Simulation summary

Crystal  Space group  System  Functional  Remark  Result  measured
TiNbRu2  P4/mmm  +1.2% shear strain between [110] and [001]  revTPSS  -  density of states within about 0.2 eV of the Fermi level 0.771 states/eV per atom; mean Fermi velocity 3.358 10⁵ m/s  -
TiWO5  I4mm  -  CHGNet 0.3.0 (machine-learned potential)  without LO-TO splitting  highest zone-center phonon frequency 1005 cm-1  -
HfZrCl8  P2  -  HSE06@PBE  -  calculated smallest direct gap 5.245 eV  -
yttrium scandate (YScO3)  P3m1  -  DFT-PBE  -  calculated smallest direct gap 3.913 eV  -
WReS2Se2  P-6m2  -  PBE+D3(BJ)  -  lattice constant a 3.269 Å; lattice constant c 12.18 Å; density 8.721 g/cm³; mean distance to the nearest neighbour 2.462 Å  -
Cu1 O1 Sc1 Se1  Pmm2  -  DFT-PBE  -  lowest optical phonon at the zone centre (negative if imaginary) 75.18 cm⁻¹  -
Cr1 Mo1 N2  P-3m1  -  MACE-MPA-0 (machine-learned potential)  without LO-TO splitting  highest zone-center phonon frequency 593 cm-1  -
CrMoO6  -  sheet, +1% biaxial strain in its plane  rSCAN  doubtful  electron affinity 7.73 eV  -
Hf2 S3 Se3 Ta1  P3m1  -1.2% equibiaxial strain in (0001)  PBE+D3(BJ)  -  strain normal to the (0001) plane 0.444 %  -
Cd1 Se2 Sn1  R3m  using the PbCdSe2 cell parameters  DFT-PBEsol  -  mean distance to the nearest neighbour 2.711 Å; mean distance from the Sn site to its 4 nearest neighbours 2.928 Å  -
Hf1 N2 Ti1  P4/mmm  +2% equibiaxial strain in (001)  DFT-PBEsol  -  lattice constant a 3.158 Å; lattice constant c 4.324 Å; density 9.797 g/cm³; mean distance to the nearest neighbour 2.162 Å; shortest distance from Hf to its first shell of neighbours 2.162 Å; longest distance from Hf to its first shell of neighbours 2.233 Å  -
Mg3 O4 Zn1  C2/m  -  PET-OMAD-S+D3(BJ) (machine-learned potential)  -  volume 9.2 Å³/atom  -
Si  Ia-3  +2% biaxial strain in the (001) plane  DFT (LDA)  without LO-TO splitting  highest zone-center phonon frequency 455 cm-1  unstrained Si (diamond, Fd-3m): highest zone-centre phonon 520.2 cm⁻¹ (single crystal, 298 K, Raman scattering)
Co4 Li1 Mn3 O12  Im-3  -  PBE+U  -  calculated gap between filled and empty bands at the mesh's k-points, which can be wider than the band gap (0 if under 0.1 eV) 0.00 eV  -
Hg5 S2 Se2 Te1  I-4m2  -  Stillinger-Weber (force field)  -  volume 27.9 Å³/atom  -
Cr3 O8 W1  Cmmm  -1.6% equibiaxial strain in (001)  DFT-PBEsol  -  longest distance from Cr to its first shell of neighbours 1.974 Å; strain normal to the (001) plane 1.337 %  -